Computed values

Calculations on hexagonal KNi2In9 in P6/mmm with DFT (PBEsol) yield a formation enthalpy of -0.1 eV per atom.

Calculations on tetragonal ZrZnAl2 in P4/mmm with DFT (r2SCAN) yield an electrical resistivity at 300 K of 7 micro-ohm cm.